compound  system  functional  remark  result
BaTiO₃-based perovskite alloy with 1 La on the Ba sublattice and 1 Sc on the Ti sublattice per 8 formula units  single quasirandom supercell with R3m symmetry at zero stress  PBEsol  not checked against measurements  lowest non-acoustic phonon frequency at the gamma point (40-atom cell, LO-TO splitting omitted) 68 cm-1; highest optic-mode wavenumber at the Brillouin-zone centre (cell of 40 atoms, LO–TO splitting omitted) 775 cm-1
perovskite-type BaTiO₃/CaTiO₃ superlattice with (001) interfaces  1 and 1 cation planes in turn, stress-free, space group Pmm2  PBEsol  not checked against measurements; its symmetry isn't settled  lowest non-acoustic phonon frequency at the gamma point (40-atom cell, LO-TO splitting omitted) 9 cm-1; highest optic-mode wavenumber at the Brillouin-zone centre (cell of 40 atoms, LO–TO splitting omitted) 823 cm-1
Ga-doped BaTiO₃ perovskite with 1 Ga on Ti sites and 1 interstitial hydrogen per 8 f.u.  most favorable arrangement found, P1 symmetry, no external stress  PBEsol  not checked against measurements  lowest non-acoustic phonon frequency at the gamma point (41-atom cell, LO-TO splitting omitted) 74 cm-1; highest optic-mode wavenumber at the Brillouin-zone centre (cell of 41 atoms, LO–TO splitting omitted) 3205 cm-1
perovskite SrHfO3 with 1 Bi for Sr and 1 Li for Sr in 8 formula units  lowest arrangement found, stress-free, space group Pm  PBEsol  not checked against measurements  lowest non-acoustic phonon frequency at the gamma point (40-atom cell, LO-TO splitting omitted) 30 cm-1; highest optic-mode wavenumber at the Brillouin-zone centre (cell of 40 atoms, LO–TO splitting omitted) 810 cm-1
perovskite SrZrO3 with 2 Er for Zr and 1 O vacancy in 8 formula units  lowest arrangement found, stress-free, space group Pm  PBEsol  not checked against measurements  lowest non-acoustic phonon frequency at the gamma point (39-atom cell, LO-TO splitting omitted) 33 cm-1; highest optic-mode wavenumber at the Brillouin-zone centre (cell of 39 atoms, LO–TO splitting omitted) 761 cm-1
Ge-doped BaZrO₃ perovskite (1 Ge replacing Zr per 8 f.u.)  fully relaxed, space group C2/m  PBEsol  not checked against measurements; its symmetry isn't settled  lowest non-acoustic phonon frequency at the gamma point (40-atom cell, LO-TO splitting omitted) 8 cm-1; highest optic-mode wavenumber at the Brillouin-zone centre (cell of 40 atoms, LO–TO splitting omitted) 807 cm-1
BaZrO₃-based perovskite alloy with 1 Ta on the Zr sublattice and 1 N on the O sublattice per 8 formula units  most favorable arrangement found, P4 symmetry, no external stress  PBEsol  not checked against measurements  lowest non-acoustic phonon frequency at the gamma point (40-atom cell, LO-TO splitting omitted) 43 cm-1; highest optic-mode wavenumber at the Brillouin-zone centre (cell of 40 atoms, LO–TO splitting omitted) 865 cm-1
perovskite-phase CaTiO₃ with 1 tungsten substituted for titanium and 1 calcium vacancy for every 8 formula units  most favorable arrangement found, P1 symmetry, no external stress  PBEsol  not checked against measurements  lowest non-acoustic phonon frequency at the gamma point (39-atom cell, LO-TO splitting omitted) 80 cm-1; highest optic-mode wavenumber at the Brillouin-zone centre (cell of 39 atoms, LO–TO splitting omitted) 869 cm-1
SrZrO₃ perovskite, Sr site shared with 1 La and 1 K per 8 formula units  lowest-energy configuration found, zero stress, space group Pm  PBEsol  not checked against measurements  lowest non-acoustic phonon frequency at the gamma point (40-atom cell, LO-TO splitting omitted) 65 cm-1; highest optic-mode wavenumber at the Brillouin-zone centre (cell of 40 atoms, LO–TO splitting omitted) 778 cm-1
perovskite-phase CaTiO₃ with 2 erbium substituted for titanium and 1 oxygen vacancy for every 8 formula units  most favorable arrangement found, P1 symmetry, no external stress  PBEsol  not checked against measurements  lowest non-acoustic phonon frequency at the gamma point (39-atom cell, LO-TO splitting omitted) 68 cm-1; highest optic-mode wavenumber at the Brillouin-zone centre (cell of 39 atoms, LO–TO splitting omitted) 789 cm-1